TS2 of Br2-mediated oxidation of the In-Sb bond in the InCl2(H2O)-SbH2 cluster (InSb model) in aqueous solution, 3 further explicit waters, etchant at 1 mol/L, multistep oxidation; at this point: In-Sb breaks; ωB97M-V/SMD//B3LYP-D4 (remark: the vibrations don't confirm a saddle); In-Sb Wiberg bond order (bond to the leaving group): 0.30; intrinsic atomic orbital charge on the central In: 1.27 e; intrinsic atomic orbital charge on the leaving Sb: 0.70 e
first transition state of In-Sb bond breaking in the aqueous etching of InSb by HBr (modeled with the In(OH)2(H2O)-SbH2 cluster), 3 further explicit waters, etchant at 1 mol/L, its parts already together, a path on which the metal first binds the new group; at this point: In-Br forms; ωB97M-V/SMD//B3LYP-D4 (remark: the vibrations don't confirm a saddle); In-Sb Wiberg bond order (bond to the leaving group): 1; intrinsic atomic orbital charge on the central In: 1.12 e; intrinsic atomic orbital charge on the leaving Sb: 0.15 e; In-Br Wiberg bond order (forming bond): 0.24